Simulation summary

ordered In0.625Ga0.375P0.5As0.5 (Cm), +1.5% biaxial strain in the (010) plane by DFT-HSE06 => computed direct gap E_g,dir 0.802 eV, energy relative to the unstrained structure 6.004 meV atom⁻¹, mean in-plane stress σ_∥ (positive = tensile) 2.180 GPa